Computed values

compound, space group, case, method, remark, result, lab value
Y₃OsC, #63, -, DFT-PBEsol, -, calculated density 7.67 g/cm³; formation energy with respect to competing phases 151 meV per atom; DOS(E_F) 0.81 per eV per atom, -
NaAgSc₂O₄(101̄) slab, #10, -, "band alignment (HSE06, as a correction to r2SCAN+rVV10)", from the mean of two faces 0.7 eV apart, "HSE06 min(CBO, VBO) vs. InP -0.50 eV; HSE06 valence band offset (hole barrier) from InP at the most stable surface -0.50 eV; HSE06 conduction band offset relative to InP for the most stable surface 2.78 eV", -
YSiTe₃, #148, -, r2SCAN+D4, -, ΔH_f -0.91 eV per atom, -
Sr₄Ru₂O₉, #150, -, DFT-r2SCAN, -, ΔH_f -2.32 eV per atom, -
Ca₅Cu₂Ga₂As₄S₂, #186, -, r2SCAN+rVV10, -, shear modulus 47 GPa; Young modulus 114 GPa, -
Mn₃Pt₇Au₂(110) slab, #20, -, DFT-r2SCAN, -, work function Φ 5.12 eV, -
Ca₃Ag₂Ga₉, #71, -, OFR2, -, calculated density 6.09 g/cm³; DOS(E_F) 0.18 per eV per atom, -
hexagonal Ga₂S₃, #169, -, DFT-HSE06, -, theoretical E_g 2.93 eV, Ga2S3 (Cc): band gap 3.2 eV
K2SbOF5, C2/m, -, r2SCAN+rVV10, -, ΔH_f -2.68 eV per atom, -
KMo₂O₅, #12, -, DFT-r2SCAN, -, shear modulus 61 GPa; Young modulus 155 GPa, -
TaV3Ru6, P21/m, (100) surface, DFT-r2SCAN, -, work function Φ 4.04 eV, -
Ba₁₀Au₃I₁₇, #11, -, r2SCAN+rVV10, -, theoretical E_g 1.91 eV, -